Simulation summary

Within rev-vdW-DF2//r2SCAN+rVV10, BuOH adsorbed on amorphous Al2O3 with 7.2 OH per nm² (coverage 0.90 per nm², intact) (remark: not checked against measurements; one small patch, and a learned potential made the glass; the surface is metastable, as it has a lower form) is found to have an E_ad (negative values indicate attraction to the surface) of -1.19 eV.
(benzene)(1,3-cyclohexadiene)ruthenium adsorbed on Ru(0001), with a quarter layer of O in hcp hollows (2×2) (coverage 0.99 per nm², intact) was studied in rev-vdW-DF2 (remark: not checked against measurements), where its E_ad (negative values indicate attraction to the surface) equals -1.14 eV.
Within RPA@PBEsol//r2SCAN+rVV10, HNMe2 adsorbed on bare Ge(100), with buckled dimers (p(2×2)) (coverage 0.78 per nm², intact) (remark: this method missed its lab check) is found to have an E_ad (negative values indicate attraction to the surface) of -1.48 eV.
MeCHO adsorbed on bare W(110) (coverage 0.88 per nm², intact) was studied in r2SCAN+rVV10 (remark: this method missed its lab check), where its E_ad (negative values indicate attraction to the surface) equals -2.57 eV.